Simulation summary

| formula | space group | system | method | remark | substitution energy [eV] |
|---|---|---|---|---|---|
| monoclinic Hf<sub>2</sub>SrN<sub>3</sub> | C2/m, No. 12 | Cl<sub>N</sub> (4-fold site), site fraction 1/15 | optB88-vdW | doubtful: it includes the strain energy of another functional's geometry | 3.14 |